Formula, Space group, Method, Cohesive energy by diffusion Monte Carlo [eV per atom], observed
chalcopyrite MgSiAs2, -, diffusion Monte Carlo on cohesion (with LDA's fixed nodes), 3.43, -
ilmenite-type ZnTiO3, -, diffusion Monte Carlo on cohesion (with LDA's fixed nodes), 5.32, -
tetragonal Al2SeS2, I41md, diffusion Monte Carlo on cohesion (with LDA's fixed nodes), 4.30, -
trigonal BaBAsO5, P3121, diffusion Monte Carlo on cohesion (with LDA's fixed nodes), 5.56, -
monoclinic Ca2P2S6, P21/c, diffusion Monte Carlo on cohesion (with LDA's fixed nodes), 4.06, -
orthorhombic CCl2F2, Fdd2, diffusion Monte Carlo on cohesion (with LDA's fixed nodes), 3.46, -
ferroelectric RDP (RbH2PO4), -, diffusion Monte Carlo on cohesion (with LDA's fixed nodes), 4.49, -
KSc2F7, Cmmm, diffusion Monte Carlo on cohesion (with LDA's fixed nodes), 5.554, -
monoclinic Li3P11, Cm, diffusion Monte Carlo on cohesion (with LDA's fixed nodes), 3.30, -
triclinic Sb16Se21S3, P-1, diffusion Monte Carlo on cohesion (with LDA's fixed nodes), 2.826, -
MgZrN2, I41/amd, diffusion Monte Carlo on cohesion (with LDA's fixed nodes), 5.89, -
α-Ca2SiO4, P-3m1, diffusion Monte Carlo on cohesion (with LDA's fixed nodes), 6.07, -
cubic KH, Fm-3m, diffusion Monte Carlo on cohesion (with LDA's fixed nodes), 1.93, cohesive energy 1.89 eV per atom
monoclinic Sr2(CN2)Cl2, C2/m, diffusion Monte Carlo on cohesion (with LDA's fixed nodes), 5.13, -
monoclinic Ba2(CN2)Cl2, C2/m, diffusion Monte Carlo on cohesion (with LDA's fixed nodes), 5.21, -
monoclinic KBBr3, P21/c, diffusion Monte Carlo on cohesion (with LDA's fixed nodes), 3.38, -